Calculated properties

When the reaction SiI* + H* → HI* + Si* on Si-terminated tetragonal MoSi2(112) precovered with 7.3 Si per nm² (surface cell area 1.24 nm²) is calculated with r²SCAN+rVV10//rev-vdW-DF2 (remark: the same calculation in rev-vdW-DF2 missed its lab check on clean surfaces' barriers; the search may have missed a lower arrangement of the layer; only an estimate, as no saddle converged; the clean surface's value is doubtful), the change in transition-state energy from the clean surface, with both energies relative to the gas is 1.37 eV.

We ran RPBE-D3//r²SCAN+rVV10 on GeH4 adsorbed on Si(100)-(2×1), with one F on each dimer atom (coverage 0.85 per nm², intact) (remark: not checked against measurements) and found that its E_ads (negative for stable adsorption) is -0.17 eV.